Simulation summary

CHC(CF₃)O* on Ir(100) by rev-vdW-DF2 (remark: this method missed its lab check) => formation energy (against CH4(g), H2O(g), HF(g) and H2(g)) 4.05 eV